Computed values

| crystal | symmetry | system | theory | remark | highest Γ-point phonon frequency [cm^-1] |
|---|---|---|---|---|---|
| Mg2Ta2Sc | I4/mmm | - | GGA-PBEsol | without LO-TO splitting | 245 |
| BeZn5S5Se | P3m1 | - | PET-OMAD-S (machine-learned potential) | without LO-TO splitting | 583 |
| Mg3HgAg2 | P4/mmm | - | GGA-PBEsol | without LO-TO splitting | 247 |
| CuZnTe2 | P3m1 | - | SevenNet-l3i5 (machine-learned potential) | without LO-TO splitting | 166 |
| InGaAl2Sb4 | R3m | - | SevenNet-l3i5 (machine-learned potential) | without LO-TO splitting | 268 |
| Ti2MoCu | Fm-3m | - | EAM (force field) | without LO-TO splitting | 240 |
| W2CoPd4Cu | P4/mmm | - | EAM (force field) | without LO-TO splitting | 225 |
| MgPbSSe | P-6m2 | -0.8% (0001) biaxial strain | GGA-PBEsol | without LO-TO splitting | 349 |
| La5Ga2Sn | I4/mcm | - | PET-OMat-S (machine-learned potential) | without LO-TO splitting | 139 |
| CSe2 (carbon diselenide) | P4_2/mnm | - | MACE-MPA-0+D3(BJ) (machine-learned potential) | without LO-TO splitting | 1160 |
| Sn2PtS3Se3 | P3m1 | - | MACE-MPA-0+D3(BJ) (machine-learned potential) | without LO-TO splitting | 319 |
| C14H22Cl2Cu2N4O2 | P-1 | under an applied pressure of 4 GPa | rVV10 | without LO-TO splitting | 3218 |
| Hf2OsIn | P4/mmm | - | GGA-PBEsol | without LO-TO splitting | 159 |
| C6H8I4Hg2N2 | P-1 | - | HSE06+D3(BJ) | without LO-TO splitting | 3186 |
| Zr2VCr2N5 | R3m | - | SevenNet-l3i5 (machine-learned potential) | without LO-TO splitting | 671 |
| tetragonal CHN | - | under an applied pressure of 0.5 GPa | r2SCAN+D3(BJ) | without LO-TO splitting | 3200 |